First-principles data

Compound & Space group & Case & Theory & Remark & Result \\
\hline
wurtzite gallium mononitride & - & $\mathrm{Cd_{Ga}}$–$\mathrm{Cd_{Ga}}$, charge +1, spin 3/2, about C1 symmetry, nucleus: N with 2 Ga at 1.90 to 1.91 Å and 2 Cd at 2.14 to 2.17 Å, with the most spin & PBEsol on HSE06 geometries & - & isotropic ¹⁴N hyperfine coupling a 4.22 MHz; axial ¹⁴N hyperfine coupling b (A∥ = a + 2b) 3.92 MHz; quadrupole coupling eQVzz/h of ¹⁴N 1.11 MHz; net spin on the atom (in its Voronoi cell) 0.440 electrons \\
BN & F-43m & C on B's site next to a vacancy of B, charge 0, spin 1, about Cs symmetry, nucleus: N with 3 B at 1.51 to 1.52 Å, 2.75 Å from the atom with the most spin, mean of 2 alike & r2SCAN on HSE06 geometries & in a test radical the isotropic part was over 25% off the all-electron value & isotropic ¹⁴N hyperfine coupling a 30.8 MHz; axial ¹⁴N hyperfine coupling b (A∥ = a + 2b) 14.1 MHz \\
wurtzite AlN & P63mc & Ca on Al's site next to Zn on Al's site, charge +1, spin 3/2, about Cs symmetry, nucleus: N with 2 Al at 1.86 Å, 1 Zn at 2.07 Å and 1 Ca at 2.19 Å, 3.74 Å from the atom with the most spin & r2SCAN on HSE06 geometries & a state with opposed spins is lower; the ground state is unsure; in a test radical the isotropic part was over 25% off the all-electron value & isotropic ¹⁴N hyperfine coupling a 12.6 MHz; axial ¹⁴N hyperfine coupling b (A∥ = a + 2b) 9.44 MHz \\
beta-trisilicon tetranitride & - & $\mathrm{Nb_{Si}}$, charge 0, spin 1/2, about Cs symmetry, nucleus: N with 2 Si at 1.69 to 1.70 Å and 1 Nb at 1.95 Å, 1.95 Å from the atom with the most spin & DD-PBE0 on HSE06 geometries & - & isotropic ¹⁴N hyperfine coupling a -4.62 MHz; axial ¹⁴N hyperfine coupling b (A∥ = a + 2b) 1.24 MHz; quadrupole coupling eQVzz/h of ¹⁴N 0.99 MHz; net spin on the atom (in its Voronoi cell) 0.029 electrons \\